[r2SCAN+rVV10] α-cristobalite SiO2(101) with 4.9 single silanols per nm², etch step (*O)3ZrF + HCl(g) → (*O)2ZrClF···*OH (HCl adding across the Zr-O back bond; Zr in place of the reacting Si atom), 1.63 nm² cell: d(Zr–Cl) of the new bond in the product = 2.47 Å, d(O–H) of the new bond in the product = 0.98 Å
[r2SCAN+rVV10] hydroxylated monoclinic ZrO2(001), with 7.5 bridging OH per nm², etch step *Zr + *OH + HCl(g) → *Zr-Cl + H2O(g) (HCl turning OH into H2O), 1.07 nm² cell: d(Zr–Cl) of the new bond in the product = 2.55 Å